First-principles data

RPBE-D3//r2SCAN+rVV10 run on HfCp(NMe2)3 adsorbed on hydroxylated wurtzite ZnO(10-10), with 3.0 terminal OH, 3.0 bridging OH and 3.0 H2O per nm², coverage 0.75 per nm², reacted: HfC11H24N3 (with H from the surface, on O) (remark: not checked against measurements; other products may be lower) finished: reactive adsorption energy from the gas (negative if exothermic) = -1.31 eV
hybrid DFT (HSE06) run on ZrO2 (P42/nmc), P on O's site (remark: the host's gap may be too narrow; not checked against measurements) finished: transition level ε(+1/-1) measured from the VBM = 3.76 eV, transition level ε(+1/-1) measured down from the CBM = 1.97 eV
r2SCAN with HSE06 band edges run on CaF2 (Fm-3m), Sc on Ca's site, in the growth that favours it most, with chemical potentials relative to the elements of 0 eV for Sc and -1.35 eV for Ca (remark: the defect may not keep this charge in a larger cell; an unsure finite-size correction; not checked against measurements) finished: energy of formation for net charge -3 with the electron chemical potential at the VBM = 29.03 eV
r2SCAN+rVV10 run on wurtzite AlN with Cr on 25% of the cation sites, stress-free, one quasi-random Al36Cr12N48 cell finished: Al effective coordination number = 4.0, mean bond length at Al sites = 1.887 Å, Cr effective coordination number = 3.9, mean bond length at Cr sites = 1.963 Å, N effective coordination number = 3.9, mean bond length at N sites = 1.903 Å